Computed values

With ωB97M-V/SMD//B3LYP-D4 with no outer waters, we obtain for [Ru(SO₄)(OH)(H₂O)₄] in water (octahedral, doublet, ligand bound by 1 sulfuryl O; ligand, in any protonation state: sulfate) a Wiberg bond order from Ru to the ligand's sulfuryl O of 0.47, a Wiberg bond order from Ru to hydroxide of 0.77, a lowest Wiberg bond order from Ru to water of 0.25 and a highest Wiberg bond order from Ru to water of 0.34.